{"formula": "diamond-cubic Ge", "sg": "Fd-3m", "xc": "r2SCAN", "calculated energy gap [eV]": 0.35}